According to SevenNet-l3i5 (machine-learned potential), trigonal CdMnTe2 (space group P312) (remark: not the ground state) has a C44 of 7.34 GPa. According to Stillinger-Weber (force field), rhombohedral Cd8Se4Te3S (space group R3m) has a C44 of 24.68 GPa, an ω_max(Γ) of the simulation cell of 333.7 cm-1 and a formation energy referenced to the R3m phases of Cd2SeTe and Cd2SeS of 7.206 meV per atom. At the SevenNet-l3i5 (machine-learned potential) level, hexagonal ScIn2GaO6 (space group P-6m2) shows a C44 of 68.87 GPa, a VRH Poisson's ratio of 0.322, a speed of sound (longitudinal, polycrystalline) of 6.360 km s⁻¹, a transverse elastic wave velocity in the polycrystal of 3.262 km s⁻¹ and a Debye temperature derived from elastic moduli of 467.1 K. According to PET-MAD-S 1.6 (machine-learned potential), trigonal HfZr2N3 (space group P-3m1) has a C44 of 170.8 GPa and a VRH Poisson's ratio of 0.243. According to PET-OMAD-S (machine-learned potential), rhombohedral Ge2S3Se (space group R-3m) has a C44 of 31.42 GPa, an ω_max(Γ) of the simulation cell of 343.6 cm-1, a VRH Poisson's ratio of 0.233, a speed of sound (longitudinal, polycrystalline) of 4.784 km s⁻¹, a transverse elastic wave velocity in the polycrystal of 2.821 km s⁻¹ and a Debye temperature derived from elastic moduli of 345.7 K. According to PET-OMat-S (machine-learned potential), rhombohedral InBNP (space group R3m) has a C44 of 44.04 GPa, a VRH Poisson's ratio of 0.270, a speed of sound (longitudinal, polycrystalline) of 6.475 km s⁻¹, a transverse elastic wave velocity in the polycrystal of 3.635 km s⁻¹ and a Debye temperature derived from elastic moduli of 498.3 K. At the PET-OMat-S (machine-learned potential) level, TaV2C3 (space group P-62c) shows a C44 of 110.6 GPa, an ω_max(Γ) of the simulation cell of 730.3 cm-1, a VRH Poisson's ratio of 0.283, a speed of sound (longitudinal, polycrystalline) of 7.491 km s⁻¹, a transverse elastic wave velocity in the polycrystal of 4.124 km s⁻¹ and a Debye temperature derived from elastic moduli of 634.1 K. At the PET-MAD-S 1.6 (machine-learned potential) level, rhombohedral MgPbSeTe (space group R3m) shows a C44 of 26.47 GPa, a VRH Poisson's ratio of 0.280, a speed of sound (longitudinal, polycrystalline) of 3.456 km s⁻¹, a transverse elastic wave velocity in the polycrystal of 1.909 km s⁻¹ and a Debye temperature derived from elastic moduli of 209.2 K. At the PET-OMAD-S (machine-learned potential) level, tetragonal La3Te2S (space group I4/mmm) shows a C44 of 9.66 GPa, an ω_max(Γ) of the simulation cell of 273.9 cm-1, a VRH Poisson's ratio of 0.382, a speed of sound (longitudinal, polycrystalline) of 3.557 km s⁻¹, a transverse elastic wave velocity in the polycrystal of 1.552 km s⁻¹ and a Debye temperature derived from elastic moduli of 167.9 K. According to MACE-MPA-0 (machine-learned potential), InAlS3 (space group R32) has a C44 of 24.95 GPa, an ω_max(Γ) of the simulation cell of 337.5 cm-1, a VRH Poisson's ratio of 0.339, a speed of sound (longitudinal, polycrystalline) of 5.573 km s⁻¹, a transverse elastic wave velocity in the polycrystal of 2.750 km s⁻¹ and a Debye temperature derived from elastic moduli of 338.4 K. According to GGA-PBEsol, tetragonal barium calcium tungsten oxide (space group I4/m) has a C44 of 21.11 GPa, a VRH Poisson's ratio of 0.341, a speed of sound (longitudinal, polycrystalline) of 5.170 km s⁻¹, a transverse elastic wave velocity in the polycrystal of 2.538 km s⁻¹ and a Debye temperature derived from elastic moduli of 347.6 K. According to PET-OMat-S (machine-learned potential), rhombohedral Al2CS (space group R3m) has a C44 of 45.45 GPa.